Calculated properties

r2SCAN+D4 predicts that zirconium dichloride (ZrCl2) (C2/m, No. 12) has a site magnetic moment (max.) of 0.36 μB, a magnetic polarization J of 0.00 T, an absolute spin polarisation at the Fermi level of 0.0 % and a ferromagnetic stabilization energy relative to the lowest competing magnetic order of -20 meV per magnetic atom.
r2SCAN gives NaO3Ru (R-3, No. 148) a volume of 12.3 Å³/atom.